Simulation summary

LiRhSe2 [P-3m1], (10-10) surface, slab thickness = 6.5 Å / MS2 / electron affinity (EA) 5.2 eV
1T-VBr2 / HSE06+D3 (remark: not the ground state) / volume 27 Å3/atom